Calculated properties

formula	case	theory	remark	E_seg relative to a bulk Al3Sc interstitial site (negative = bound) [eV]
interstitial O at the Σ3 (112)[1-10] symmetric tilt grain boundary in L12 Al3Sc	most energetically favourable interstice, solute density of one atom per 1.64 nm²	r²SCAN	not checked against measurements	-1.22